- Cs4CoS4 (P-421c): r2SCAN meta-GGA maximum local magnetic moment 2.74 Bohr magnetons, spontaneous magnetization 0.00 T, energetic preference for ferromagnetism over the lowest-lying alternative ordering -8 meV per magnetic atom
- orthorhombic Al₂Ir₅MgB₂ (Cmmm, #65): r2SCAN meta-GGA atomic volume 13.1 Å^3/atom
- cubic AuTlTe (P2₁3, #198): r²SCAN+rVV10 total magnetic moment per atom 0.00 μ_B/atom
- Th4Pd5Bi (Immm): DFT (PBE) ρ_calc 11.40 g/cm³, E_compound − E_competing phases 60 meV atom⁻¹, E_coh 5.38 eV atom⁻¹, DOS at E_F 0.76 per eV per atom